Calculations on indium incorporated on the cobalt sublattice in ZrCo2Si2 (space group I4/mmm) (25% In doping) with HSE yield an electronic density of states near the Fermi level (within about 0.4 eV) of 0.322 states/eV per atom.

Calculations on a neutral La-on-Ba antisite in BaLaF5 (space group C2/c) (28-atom cell, from the pure elements) with SevenNet-l3i5 (machine-learned potential) yield a formation energy E_f of 0.46 eV.

Calculations on the (010) SnAuPd4 surface (space group C2/m) (7.9-Å-thick slab) with GGA-PBEsol yield a WF of 4.87 eV.

Calculations on Heusler Mn2VAl (space group Fm-3m) with r²SCAN (remark: doubtful) yield a volume of 14.0 Å3/atom.

Calculations on the (010) surface of Ag7Cu3 (space group Amm2) (4.0 Å film) with GGA-PBEsol yield an electronic density of states near the Fermi level (within about 0.2 eV) of 0.346 states/eV per atom.

Calculations on La4SbN2 (space group P21/m) with HISS yield an electronic density of states near the Fermi level (within about 0.4 eV) of 0.463 states/eV per atom.

With r²SCAN, we obtain for the (100) AlPtLaSi2 surface (space group I4mm) (13.0-Å-thick slab) an electronic density of states near the Fermi level (within about 0.2 eV) of 0.282 states/eV per atom.

Calculations on a neutral missing barium atom in barium hafnium sulfide (BaHfS3) (space group Cmcm) (pure-element reservoirs, 30-atom supercell) with r²SCAN yield a formation energy E_f of 6.86 eV.

With GGA-PBEsol, we obtain for K substituting for Sr in Sr2ZnWO6 (space group I4/m) (1 in 6) (remark: doubtful) a total spin magnetic moment of the cell of 0.120 μ_B and a highest spin magnetic moment among all atomic sites of 0.023 μ_B.

With r²SCAN, we obtain for neutral gold on the niobium site in AlAuNb (space group P-6m2) (36-atom supercell) an electronic density of states near the Fermi level (within about 0.4 eV) of 0.535 states/eV per atom.

Calculations on IrBa3O6 (space group C2/m) with sX-LDA yield a total magnetic moment per atom of 0.30 Bohr magnetons per atom.

With r²SCAN+D3(BJ), we obtain for the (110) MoV2Si surface (space group Ama2) (7.7-Å-thick slab) a calculated bandgap energy of 0.00 eV.

With TM, we obtain for Si substituting for Ga (site 5 of 6) in In2Ga6P7As (space group R3m) (1 in 18) (remark: doubtful: it includes the strain energy of another functional's geometry) a ΔE_sub of 1.36 eV.

With PET-OMat-S (machine-learned potential), we obtain for double perovskite OsFeCa2O6 a volume of 11.7 Å3/atom.

Calculations on Pd2IrLa3Mg3 (space group P-62m) with vdW-DF-C09 yield an electronic density of states near the Fermi level (within about 0.2 eV) of 0.678 states/eV per atom.

Calculations on tellurium incorporated on the iodine sublattice (site 1 of 2) in H2I3 (space group Fdd2) (substituted fraction x = 1/18) with PBEsol+D3(BJ) (remark: doubtful) yield an electronic density of states near the Fermi level (within about 0.4 eV) of 0.247 states/eV per atom.

With r²SCAN, we obtain for the (110) surface of CoNi2B (space group Cmcm) (5.2 Å film) an electronic density of states near the Fermi level (within about 0.2 eV) of 0.750 states/eV per atom, a spin polarisation in the vicinity of the Fermi level of -33.79 % and a highest spin magnetic moment among all atomic sites of 1.914 μ_B.

Calculations on neutral selenium on the tellurium site (3-fold site) in a sheet of Te2Se (48-atom supercell) with r²SCAN (remark: doubtful) yield a conduction band minimum below the vacuum level of 5.04 eV.

Calculations on Sr7Ba2 (space group P-3m1) with GGA-PBEsol yield an electronic density of states near the Fermi level (within about 0.4 eV) of 1.360 states/eV per atom.

With GGA-PBEsol, we obtain for the (110) Cu2Hf surface (space group I4/mmm) (4.6-Å-thick slab) an electronic density of states near the Fermi level (within about 0.2 eV) of 0.498 states/eV per atom.

With HSE, we obtain for Ag2TeS3 (space group Cc) an E_f of -0.09 eV atom⁻¹.

With r²SCAN, we obtain for Al5GaAs6 (space group P-4m2) a calculated largest E_g near the Fermi energy of 1.777 eV and a calculated E_gap (HOMO-LUMO) of 1.777 eV.

Calculations on the (010) Li2Rb3I5 surface (space group Immm) (12.2-Å-thick slab) with HSE yield a conduction band minimum below the vacuum level of 1.74 eV.

With HSE03, we obtain for AlIn3P2As2 (space group C2) a calculated largest E_g near the Fermi energy of 1.306 eV and a calculated E_gap (HOMO-LUMO) of 1.306 eV.